Calculations on orthorhombic ZrMo2O8 (-2% [001] uniaxial strain) with DD-RSH-CAM yield a calculated energy gap of 6.4 eV.